Simulation summary

uncovered (101̄0) surface of hexagonal wurtzite-type ZnO, ordered monolayer of the thiol C12H23F3S (R-SH → RS* + H*, R = 12,12,12-trifluorododecyl, H* on a surface anion), coverage 2.98 molecules nm⁻², 1 per surface cell by rev-vdW-DF2 (remark: this kind of calculation missed its lab check; such tilts were far too large) → chain tilt with respect to the substrate normal 58 deg
amorphous indium-gallium oxide (1:1 In:Ga), In atom (bonded to 4 O and 1 H; to 5 O without the defect; 1.89 Å from the defect) at an O vacancy holding one H (charge +1; as H on metal; the missing O was bonded to 1 In and 2 Ga; nearest metals Ga at 1.6 Å, In at 2.2 Å, Ga at 2.8 Å, In at 3.4 Å and Ga at 3.6 Å) by DFT-r2SCAN (remark: not checked against measurements; a learned potential made the glass; includes a lasting rearrangement of the glass; without the cell's charged background, about 0.2 eV higher per unit of positive charge; with the core hole its sign may differ) → initial-state chemical shift of the In 1s binding energy from its mean in the defect-free film 0.86 eV, initial-state In 1s core-level shift (CLS) from the same atom's binding energy in the pristine structure 0.68 eV
monoclinic zirconium oxide, La–Ta defect pair (LaZr–TaZr), charge -1, spin 1/2, about C1 symmetry, nucleus: La with 7 O at 2.27 to 2.46 Å, part of the defect, 3.38 Å from the atom with the most spin by DFT-HSE06 (remark: hardly checked against measurements for such a metal; the isotropic part lacks core polarization) → isotropic part of the ¹³⁹La hyperfine tensor 0.76 MHz, anisotropic ¹³⁹La hyperfine coupling constant b (A∥ = a + 2b) 0.58 MHz
HfZrO4 [Pc], F on O's site next to Sr on Hf's site, an ordered alloy, in its lowest form at each charge by DFT-r2SCAN (remark: not checked against measurements) → relaxation volume of the defect with charge -1, electron chemical potential at the VBM 13.5 Å3, Ω_rel for q = -1 with EF at the conduction-band minimum 11.4 Å3, strain derivative of the defect formation energy, dE_f/dε, for biaxial tension in the (001) plane, q = -1, EF at the VBM -222 meV/%, first derivative of the defect formation energy with respect to tensile strain, [100] uniaxial stress, q = -1, Fermi level pinned at the top of the valence band -53 meV/%
a-In–Ga–Zn–O with cation ratio In:Ga:Zn = 1:3:2, O atom (bonded to 3 Ga; 3.88 Å from the defect) at interstitial H (charge +1; as a hydroxyl; nearest metals Zn at 2.3 Å, Ga at 2.3 Å, Zn at 2.8 Å, Ga at 2.9 Å and Ga at 3.0 Å) by HSE06 on r2SCAN geometries (remark: such values missed their lab check; a learned potential made the glass; includes a lasting rearrangement of the glass) → oxygen-17 quadrupolar coupling C_Q 4.84 MHz
monolayer MgCl₂ on monolayer PtSe₂ (parallel, AbC BcA stacking), stacking sequence read from the bottom up, capital letters denote anions, lattice-matched by strain by rev-vdW-DF2 with spin-orbit coupling (remark: not checked against measurements) → absolute Γ-point VBM position (referenced to the vacuum above) -5.450 eV, VBM weight on layer 1 from the bottom 100 %, VBM weight on layer 2 from the bottom 0.00 %, conduction band minimum (CBM) relative to the top-side vacuum level, at 0.44 of the way from Γ to M -4.357 eV, CBM weight on layer 1 from the bottom 99 %, CBM weight on layer 2 from the bottom 1 %
AlN(10-10), with one OH on each top Al and one H on each top N, reaction O-H* + Si2Cl6 → O-Si(SiCl3)Cl2* + HCl (first ligand exchange; SiCl3 = trichlorosilyl), 0.93 nm² cell by RPBE//r2SCAN+rVV10 (remark: not checked against measurements) → adsorption energy before reaction, E(adsorbed) − E(separated) 0.77 eV, reaction energy ΔE, separated reactants → separated products 0.21 eV, energy of the separated products relative to the separated reactants, at the best site found 0.25 eV, product-complex energy relative to the separated reactants (products adsorbed, not yet desorbed) 0.75 eV, product desorption energy -0.54 eV
β-Si₃N₄ (0001) facet functionalized with OH at 6.0/nm² and NH at 6.0/nm², surface O atom (bonded to Si, and to Mo of the adsorbate; accepting an H bond from N; level with the adsorbate-free surface's top heavy atom) beside intact adsorbed MoF6, coverage 0.67 × 10¹⁴ cm⁻² by PBEsol ΔSCF on r2SCAN+rVV10 geometries (remark: its lab check passed, but had no case like this; the surface is metastable, as it has a lower form; a bond of the surface opens) → EB(O 1s) (adsorbate-free surface E_vac = 0, calibrated to one experimental line) 537.17 eV
gaseous Rh(NH2)(OAc)2, name: bis(acetato)(amido)rhodium by G0W0@ωB97X-D3(BJ)//ωB97X-D3(BJ) (remark: not checked against measurements) → binding energy of occupied level 1 counted down from the HOMO, degenerate levels counted once 8.7 eV, binding energy of occupied level 2 counted down from the HOMO, degenerate levels counted once 9.1 eV, binding energy of occupied level 3 counted down from the HOMO, degenerate levels counted once 9.8 eV, binding energy of occupied level 4 counted down from the HOMO, degenerate levels counted once 10.1 eV, binding energy of occupied level 5 counted down from the HOMO, degenerate levels counted once 11.0 eV, binding energy of occupied level 6 counted down from the HOMO, degenerate levels counted once 11.5 eV
initially clean Si(111)-(2×2) adatom–rest-atom surface after adsorption of 7.8 I atoms per nm², reaction HI(g) → I(surface) + 1/2 H2(g), 1.53 nm² slab cell by rev-vdW-DF2//r2SCAN+rVV10 (remark: r2SCAN+rVV10 missed its lab check on metals; a rebuilt layer, which a real surface needn't reach) → average reaction energy from zero to this coverage -1.55 eV
InP(110) surface, no adsorbates or surface termination groups, reaction MeOH → OMe* + H* (dissociative adsorption), in-plane supercell area 1.47 nm² by rev-vdW-DF2//r2SCAN+rVV10 (remark: not checked against measurements) → adsorption energy before reaction, E(adsorbed) − E(separated) -0.87 eV, reaction energy from separated reactants to product -0.37 eV
Ta(CH₃)₃Cl₂* → Ta(CH₂)(CH₃)₂Cl₂* + H* on Ta-precovered, Si-terminated TaSi₂(101̄2) (17.7 Ta/nm²), slab cell with a surface area of 1.53 nm² by harmonic transition-state theory on RPBE//rev-vdW-DF2 (remark: the surface itself rearranges; it may split as it lands; the layer has a lower arrangement that the search missed; may be too fast, as any rise to the separated fragments isn't counted) → log10 k_fwd (s⁻¹) at 200 °C 10.5, log10 k_fwd (s⁻¹) at 300 °C 11.2, log10 k_fwd (s⁻¹) at 400 °C 11.8
a free-standing (-111) film of 6 cation layers cut from monoclinic (P21/c) Hf0.5Zr0.5O2, Hf and Zr in alternate planes, bare, doped with 1 Ta for Hf and 1 N for O per 44 Å² cell, dopants in the outermost cation layer by r2SCAN on r2SCAN+rVV10 geometries (remark: the same calculation in r2SCAN+rVV10 missed its lab check) → dopant segregation energy referenced to the mid-film site, negative when segregation is favored -0.441 eV per Ta
bimolecular oxidative-addition reaction between Mo(C₆H₆)(CO)₂(g) and SiH₂Cl₂(g) producing MoH(SiHCl₂)(C₆H₆)(CO)₂(g) by r2SCAN-D4//ωB97X-D3(BJ) (remark: the same calculation in ωB97M-V missed its lab check on transition metals' reaction enthalpies; the bond is only partly broken in the product) → enthalpy of reaction at 298 K -166.4 kJ mol⁻¹
cobalt metal [Fm3̄m, No. 225], close-packed B-type step (triangular microfacet) on the (111) surface, unreconstructed monolayer-high step modeled by a (221) vicinal slab with 7.1 Å terraces, at the Co site having 11 neighbors within a radius of 2.94 Å by DFT-PBEsol → displacement u⊥ from the bulk lattice site (normal to the vicinal plane, positive outwards) 0.04 Å, average relative bond-length change Δd/d_bulk -0.3 %, occupied d-band center relative to the Fermi level -2.21 eV, magnetic moment on the atom 1.60 μB
decomposition SiH₃N(CH₃)₂* → N(CH₃)₂* + SiH₃* on MoSi₂(110) (tetragonal, Mo/Si-terminated) by rev-vdW-DF2 → transition-state N–Si bond length for the bond being broken 2.58 Å, TS imaginary mode frequency with a frozen slab (absolute value) 183 1/cm, net adsorbate charge at the transition state from Bader analysis -0.52 e, zero-point vibrational energy correction to the forward reaction barrier -0.03 eV
bare monoclinic HfO2(001), Cl atom (in Cl4Si2; bonded to Si; one of 4 alike) of reacted Si2Cl6 (split into Cl4Si2 (on O) and 2 × Cl (on Hf)), coverage 0.95 per nm² by PBEsol ΔSCF on r2SCAN+rVV10 geometries (remark: its lab check passed, but had no case like this; the surface is metastable, as it has a lower form; other products may be lower) → EB(Cl 2p3/2) (adsorbate-free surface E_vac = 0, calibrated to one experimental line) 204.62 eV
amorphous indium-zinc oxide (2:1 In:Zn), O atom (bonded to 4 In at 2.16 to 2.39 Å), non-defective cell, melt-quench realization 5 by LAK on r2SCAN geometries (remark: such values missed their lab check; a learned potential made the glass) → oxygen-17 quadrupolar coupling C_Q 3.91 MHz
hydroxylated rutile SnO₂(110) at terminal and bridging OH coverages of 4.7 and 4.7 per nm², reaction O-H* + GaCl3 → O-GaCl2* + HCl (first ligand exchange), in-plane supercell area 1.29 nm² by RPBE//r2SCAN+rVV10 (remark: r2SCAN+rVV10 missed its lab check on barriers; a lower path may exist; sensitive to the slab's thickness) → ETS relative to separated reactants 0.58 eV, Ea,rev (from adsorbed products) 0.27 eV
glassy InGaZnO₄, reaction Zn-O + H2 → Zn-H + H-O of one molecule with one Zn-O bond, at one 1.99 Å bond picked for a low product, with the attacked Zn bonded to 4 O, and the leaving O to 1 Ga, 1 Zn and 1 In at angles of 100° and 116° to the bond by PBE0-D3(BJ) on r2SCAN+rVV10 geometries (remark: not checked against measurements; a learned potential made the glass; other bonds change too; the search is unsure in glasses with a metal; includes a lasting rearrangement of the glass) → energy of the molecular precursor state relative to the gas-phase molecule plus the empty glass 0.81 eV
the reaction SiH2Cl2* → SiHCl2* + H* on Si-terminated MnP-type RhSi(011) (axes b < a < c) precovered with 12.6 Si per nm², 1.58 nm² cell by r2SCAN+rVV10//rev-vdW-DF2 (remark: the same calculation in rev-vdW-DF2 missed its lab check on clean surfaces' barriers; the search may have missed a lower arrangement of the layer; it binds differently on the clean surface) → coverage-induced shift of the transition-state energy from its clean-surface value, both relative to the gas phase 0.56 eV
oxidation of the Al–N bond in the AlN cluster model AlCl₂(H₂O)-NH₂ by H₂O₂ in aqueous solution, 1 M etchant, +3 explicit H2O, multi-step oxidation by ωB97M-V/C-PCM//B3LYP-D4 (remark: this method missed its lab check; B3LYP-D4 and ωB97M-V disagree, so the saddle may be misplaced; probably too high, as this functional overestimates saddles with a long O-O bond; the metal has fewer neighbors than in many solids, so may react far more easily than its film; the metal may hold too few waters; ωB97M-V's barriers on metals are below measured ones) → maximum Gibbs energy rise from the reactants or any minimum to a later transition state at 25 °C 170.3 kJ mol⁻¹, log10 of the reaction rate per bond in 1/s from the Eyring equation at 25 °C with 1 M etchant -17.0
a-In–Ga–Zn–O with cation ratio In:Ga:Zn = 3:1:1, O atom (neighbours In at 2.09 Å (which has 6 O), In at 2.12 Å (5 O), In at 2.23 Å (5 O), In at 2.53 Å (5 O); 2.55 Å from the defect) at interstitial H (charge -1; as H on metal; nearest metals In at 1.8 Å, In at 2.0 Å, Ga at 3.2 Å, Zn at 3.3 Å and Ga at 3.5 Å) by DFT-r2SCAN (remark: such values missed their lab check; a learned potential made the glass; usually not the lowest form at this charge) → oxygen-17 quadrupolar coupling C_Q 2.36 MHz, ηQ 0.39
gaseous CoCp(PMe3), name: (cyclopentadienyl)(trimethylphosphine)cobalt by G0W0@ωB97X-D3(BJ)//ωB97X-D3(BJ) (remark: not checked against measurements) → binding energy of occupied level 25 counted down from the HOMO, degenerate levels counted once 18.1 eV, binding energy of occupied level 26 counted down from the HOMO, degenerate levels counted once 21.6 eV, binding energy of occupied level 27 counted down from the HOMO, degenerate levels counted once 22.7 eV, binding energy of occupied level 28 counted down from the HOMO, degenerate levels counted once 24.5 eV, binding energy of occupied level 29 counted down from the HOMO, degenerate levels counted once 26.0 eV